alpha-quartz SiO2 (P3221), Al on Si's site next to As on Si's site, charge -1, spin 1/2, about C1 symmetry, nucleus: O with 2 Si at 1.62 Å, 4.19 Å from the atom with the most spin; r²SCAN on HSE06 geometries (remark: this charge is never the stable one; in a test radical the isotropic part was over 25% off the all-electron value); isotropic part of the ¹⁷O hyperfine tensor -4.94 MHz; ¹⁷O axial hyperfine parameter b with A∥ = a + 2b -2.77 MHz
hexagonal GaN (P6₃mc), WZ, isotropic in-plane tensile strain in (0001), out-of-plane σ_zz = 0; r2SCAN; bond distance r_Ga–N (bond with the largest elongation, ε_biaxial = 0%) 1.949 angstrom; bond distance r_Ga–N (bond with the largest elongation, ε_biaxial = 0.8%) 1.958 angstrom; bond distance r_Ga–N (bond with the largest elongation, ε_biaxial = 2%) 1.973 angstrom; bond distance r_Ga–N (bond with the largest elongation, ε_biaxial = 4%) 2.001 angstrom; bond distance r_Ga–N (bond with the largest elongation, ε_biaxial = 6%) 2.029 angstrom; bond distance r_Ga–N (bond with the largest elongation, ε_biaxial = 8%) 2.058 angstrom
amorphous InGaZnO4 (cooled at 270 K/ps), Zn atom (bonded to 4 O; 3.58 Å from the defect) at interstitial H (charge -1; as H on metal; nearest metals Zn at 1.6 Å, In at 2.1 Å, Ga at 2.3 Å, Ga at 2.9 Å and Ga at 3.0 Å); r2SCAN (remark: such values missed their lab check; a learned potential made the glass; usually not the lowest form at this charge); ⁶⁷Zn quadrupolar coupling constant C_Q 19.2 MHz; electric-field-gradient (EFG) asymmetry η 0.62
bare monoclinic HfO2(-111), Hf atom (bonded to 4 Cl, and to 2 O of the surface) of intact adsorbed HfCl4, coverage 0.76 per nm²; PBEsol ΔSCF on r²SCAN+rVV10 geometries (remark: its lab check passed, but had no case like this; partly dissociated, with a bond stretched by over 18%; less sure for a transition metal in a compound); XPS chemical shift of Hf 4f7/2 from the substrate component 0.67 eV
hydroxylated m-ZrO₂(1̄11) surface (4.5 bridging OH/nm²), reaction [C5H7O2]* + Ru(tmm)(CO)3 → [C5H7O2]Ru(tmm)(CO)2* + CO (Ru(tmm)(CO)3 = tricarbonyl(trimethylenemethane)ruthenium) at a full inhibitor layer of acetylacetone (enol) (bound by Hacac + OH* → C5H7O2* + H2O; 3.0 per nm²), less one molecule per cell,, supercell area 1.33 nm², p_gas = 10 Pa; transition-state theory on optB88-vdW//r²SCAN+rVV10 (remark: not checked against measurements; from a constrained structure, not a true saddle; the reference layer relaxed to a lower form; with estimated vibrations); log10 of the site-normalized net reaction rate in s⁻¹ at 150 °C, with competing channels neglected -19.2; log10 of the site-normalized net reaction rate in s⁻¹ at 250 °C, with competing channels neglected -15.6; log10 of the site-normalized net reaction rate in s⁻¹ at 350 °C, with competing channels neglected -13.2
silicon at the coincidence-lattice interface of copper (111) with the titanium-terminated (111) face of TiN, solute coverage 1 atom per 0.66 nm², 4:3 coincidence cell, 30° rotation, TiN strained -2.4% and -2.4%; PBEsol (remark: the same calculation in r2SCAN missed its lab check; an idealized interface, with no sites tried inside the TiN; the conductor would break within itself first); Rice-Wang change in work of separation per solute atom, solute on the TiN fracture surface (negative if embrittling) 0.63 eV
gaseous Mg(thd), name: (2,2,6,6-tetramethyl-3,5-heptanedionato)magnesium; binary-encounter-Bethe (BEB) theory on Hartree-Fock orbitals with an ωB97M-V threshold (remark: not checked against measurements); total ionization cross section at an incident electron energy of 8 eV 0.945 Å²; total ionization cross section at an incident electron energy of 10 eV 1.83 Å²; total ionization cross section at an incident electron energy of 12 eV 2.74 Å²; total ionization cross section at an incident electron energy of 15 eV 4.92 Å²; total ionization cross section at an incident electron energy of 20 eV 11.1 Å²; total ionization cross section at an incident electron energy of 30 eV 20.8 Å²
the reaction CF3C(O)CO* → CC(CF3)O* + O* on Rh(211); rev-vdW-DF2; oxygen-carbon distance in the activated complex (bond being broken) 1.90 angstrom; ν_imag of the transition state (magnitude, slab frozen) 415 cm⁻¹; net QTAIM charge on the adsorbate in the transition state -1.31 e; zero-point energy correction to the forward activation energy -0.05 eV
alpha-Al₂O₃, N hopping between interstitial positions, path: the lowest for long-range travel, charge +3; HSE06 (remark: depends on the cell's size; not checked against measurements); diffusion energy barrier 3.23 eV; migration volume (positive if pressure raises the barrier) 5.0 Å^3; ∂E_m/∂ε_biax in the (001) plane, tensile strain positive -361 meV/%; min. dE_m/dε over orientations (uniaxial stress ∥ [100], tensile ε > 0) -202 meV/%; upper limit over orientations of the slope of hopping barrier versus tensile strain, uniaxial loading along [100] -25 meV/%
bare C54-TiSi2(001), C atom (bonded to H and 2 C; one of 4 alike) of intact adsorbed CoCp2, coverage 0.64 per nm²; r²SCAN+rVV10 (remark: the thin slab distorts; the surface is metastable, as it has a lower form; partly dissociated, with a bond stretched by over 18%); C-H bond distance 1.08 angstrom; shortest C–C bond 1.40 angstrom; longest C-C bond distance 1.41 angstrom; height above the topmost non-hydrogen atom of the adsorbate-free surface 4.4 angstrom
Al+Ta co-substituted ZrO₂ with the tetragonal P42/nmc structure (cation-site fractions: 12.5% Al, 12.5% Ta), stress-free, Zr₂₄Al₄Ta₄O₆₄ SQS supercell, one configuration; r²SCAN+rVV10 (remark: the tetragonal cell is distorted, and is tetragonal only on average; the cell is held, and may deform if free); average Born effective charge of Al 3.40 e; average Born effective charge of Zr 5.34 e; average Born effective charge of Ta 6.26 e; average Born effective charge of O -2.61 e
Ga₂O₃ with an amorphous structure, O atom (bonded to 4 Ga; 3.25 Å from the defect) at an O vacancy (charge 0; the missing O was bonded to 3 Ga; nearest metals Ga at 1.7 Å, Ga at 1.9 Å, Ga at 3.1 Å, Ga at 3.2 Å and Ga at 3.7 Å); HSE06 on r²SCAN geometries (remark: such values missed their lab check; a learned potential made the glass; includes a lasting rearrangement of the glass); ¹⁷O quadrupolar coupling constant C_Q -2.82 MHz
amorphous Si2N2O, reaction Si-O + H2 → Si-H + H-O of one molecule with one Si-O bond, at one 1.64 Å bond picked for a low transition state, with the attacked Si bonded to 1 O and 3 N, and the leaving O to 2 Si at an angle of 115° to the bond; PBE0-D3(BJ) on r²SCAN+rVV10 geometries (remark: a learned potential made the glass); calculated supercell bandgap at the Γ point prior to insertion of the molecule 5.38 eV; calculated zone-center band gap of the supercell with the intact molecule next to the reaction site 5.41 eV
hexagonal La2O3 (P-3m1), vacancy of La next to a vacancy of O, in its lowest form at each charge; r2SCAN (remark: the pair may not be bound; not checked against measurements); relaxation volume of the defect with charge -3, electron chemical potential at the VBM 14.8 Å^3; relaxation volume for q = -3, E_F at the CBM 13.9 Å^3; formation energy shift per percent of tensile biaxial (001) strain, q = -3, at E_F = E_V -261 meV/%; minimum ∂E_form/∂ε over orientations, uniaxial tension along [100] with lateral relaxation, charge state -3, Fermi level at E_v -77 meV/%; maximum strain derivative of the defect formation energy over orientations, uniaxial tension along [100], charge state -3, Fermi level at the VBM -33 meV/%
polar Pca2₁ phase of Hf₀.₅Zr₀.₅O₂ with 9.38 cat.% Cd and compensating vacancies on 4.69% of O sites, mechanically free, single Zr₁₅Hf₁₄Cd₃O₆₁ SQS, monodomain, long axis as 1, polarization as 3, sign of P taken from the fluorite reference; r²SCAN+rVV10 (remark: not checked against measurements; the polar phase is strongly distorted; a more distorted form of the stress-free polar phase is lower); second-order elastic constant C44 57 GPa; second-order elastic constant C55 49 GPa; second-order elastic constant C66 70 GPa
cubic La₄MgIr (F4̄3m); r2SCAN; cell length a 14.420 angstrom
BaF2 (Fm-3m), (111) surface, fluorite-type structure, 17.9 Å slab, relaxed in the 1×1 cell, cut between atomic planes 1.79 Å apart, with F outermost on both sides; r2SCAN (remark: may be a surface state); binding energy of the highest occupied state relative to the vacuum level 7.64 eV
c-In₂O₃, Al substituting for In, charge +1, spin 1/2, on the In site with 6 O at a mean 2.19 Å, about C2 symmetry, nucleus: Al with 6 O at 1.93 to 2.00 Å, part of the defect, 1.93 Å from the atom with the most spin; PBEsol on HSE06 geometries (remark: the sign means little, as η is near 1); aluminum-27 nuclear quadrupole coupling eQV_zz/h 2.50 MHz
cyclo[CH2CHCHCHCHCH] adsorbed on Ir(211); optB88-vdW//rev-vdW-DF2 (remark: the same calculation in rev-vdW-DF2 missed its lab check); formation energy relative to CH₄(g) and H₂(g) 3.49 eV
CH₃CH₂CO* + O* → CH₃CHCO* + OH* step on the (0001) surface of Co; optB88-vdW//rev-vdW-DF2 (remark: the same calculation in rev-vdW-DF2 missed its lab check); activation energy relative to the separately adsorbed reactants 1.24 eV
CHOH on Al/Ir-terminated IrAl(110); rev-vdW-DF2; net Bader charge of the adsorbate 0.00 e; change in work function due to adsorption of one adsorbate per 1.02 nm² -0.20 eV; highest harmonic wavenumber of the adsorbate 3063 cm⁻¹
elementary step CH₃CHC(O)CHCHCCH* + * → CH₂CHC(O)CHCHCCH* + H* on Mo(110); harmonic transition-state theory on RPBE//rev-vdW-DF2; decadic logarithm of the forward rate coefficient in s⁻¹ at 200 °C 8.5; decadic logarithm of the forward rate coefficient in s⁻¹ at 300 °C 9.2; decadic logarithm of the forward rate coefficient in s⁻¹ at 400 °C 9.7; log10 of the backward rate constant in site⁻¹ s⁻¹ at 300 °C and unit coverages 5.3
cubic Cu (Fm3̄m), unsupported 0.72-nm-thick nanosheet with (100) faces, made, 4-layer slab; PBEsol on rescaled r²SCAN geometries (remark: not checked against measurements); energy per atom relative to the bulk crystal at 0 K 0.357 eV/atom; surface excess energy based on nominal area at 0 K 1.80 J m-2
Cu self-diffusion along the coincidence interface of Cu(111) with Al-terminated wurtzite AlN(0001), near-coincidence 13:9 cell, rotated through 13.9°, AlN layer under -2.2% and -2.2% in-plane strain; r2SCAN (remark: this method missed its lab check; an idealized interface); E_m(V_Cu) along [1̄01] 0.75 eV; E_m(V_Cu) along [12̄1] 0.75 eV; copper self-interstitial migration barrier, [1̄01] direction 0.48 eV; copper self-interstitial migration barrier, [12̄1] direction 0.48 eV